Computed values

A surface Hf atom (bonded to 7 O, and to Br of the adsorbate; 2.2 Å below the adsorbate-free surface's top heavy atom; one of 2 alike) beside intact adsorbed SiBr4 on hydroxylated monoclinic HfO2 (-111) facet with 2.3 terminal OH and 2.3 μ-OH groups per nm² (coverage 0.76 per nm²) was studied in PBEsol ΔSCF on r²SCAN+rVV10 geometries (remark: its lab check passed, but had no case like this; partly dissociated, with a bond stretched by over 18%; its calibration, in a metal, may not carry over; at best metastable, as a reacted form is lower; less sure for a transition metal in a compound), where its core-level Hf 4f7/2 binding energy (from the vacuum level of the adsorbate-free surface, calibrated to one measured line) equals 21.09 eV.